DFT results

r2SCAN+rVV10 gives 2,3-dihydroxybutanedioic acid (P1̄, No. 2) a mean electron mass of 2.30 m_e.
r2SCAN+rVV10 gives the thallium erbium thulium telluride Tl₃Er₂TmTe₆ (C2/m, No. 12) a mean electron mass of 0.52 m_e.